Computed values

Task: estimate the r2SCAN+U+rVV10 result for CsPbVBr6 (C2).
Answer: m_h* (∥ b) 2.0 m₀, effective hole mass along a direction tilted 12° from the normal to the b–c plane 4.2 m₀ and hole effective mass at 12° from the c axis 7.8 m₀